r²SCAN+rVV10 run on cubic GaP(110) deposited on rhombohedral Y6WO12(01-12) finished: work of separation (WoS) = 1.27 J/m², shortest nearest-neighbor distance across the interface = 1.88 Å, dipole-induced potential shift at the interface = 2.38 eV